[hybrid DFT (HSE06)] SrP (P-62m): calculated direct band gap = 1.86 eV
[hybrid DFT (HSE06)] Ba2ZnSb2 (Ibam): calculated direct band gap = 1.01 eV, calculated Eg (with SOC) = 0.58 eV, mass density = 5.37 g/cm3, energy relative to competing phases = -66 meV/atom